Calculated properties

The Mg–Ca complex (MgAl–CaAl) in alpha-Al2O3 (R-3c) (charge -1, spin 1/2, about C1 symmetry, nucleus: Al with 6 O at 1.85 to 1.98 Å, 1.85 Å from the atom with the most spin) was studied in DFT-HSE06 (remark: the isotropic part lacks core polarization), where its ²⁷Al isotropic hyperfine coupling constant equals -12.2 MHz and its b(²⁷Al) = (A_∥ − A_iso)/2 equals 1.00 MHz. Si on Al's site next to a vacancy of Al in wurtzite AlN (P63mc) (charge +1, spin 3/2, about C1 symmetry, nucleus: Al with 4 N at 1.87 to 1.89 Å, 1.87 Å from the atom with the most spin) was studied in DFT-HSE06 (remark: the ground state is unsure; the isotropic part lacks core polarization), where its ²⁷Al isotropic hyperfine coupling constant equals -9.68 MHz and its b(²⁷Al) = (A_∥ − A_iso)/2 equals 0.39 MHz.